PET-OMat-S (machine-learned potential) run on CoRhNi4Al8 in P2/m finished: B0 = 137 GPa
GGA-PBEsol run on Ta4Au in Fmmm finished: B0 = 208 GPa
GGA-PBEsol run on V3W6Cr2 in C2/m finished: B0 = 280 GPa
PET-MAD-S 1.6 (machine-learned potential) run on Cd2ZnSeTe2 in I-4m2 finished: B0 = 44 GPa
MACE-MPA-0 (machine-learned potential) run on Ca4In2Ga2PN3 in I4mm finished: B0 = 55 GPa
PET-OMAD-S (machine-learned potential) run on Ti5AlSb2 in I4/mcm finished: B0 = 116 GPa
PET-OMAD-S (machine-learned potential) run on La2Zn2In in P4/mbm finished: B0 = 58 GPa
EAM (force field) run on Fe5Pt3PdNi in P4mm finished: B0 = 184 GPa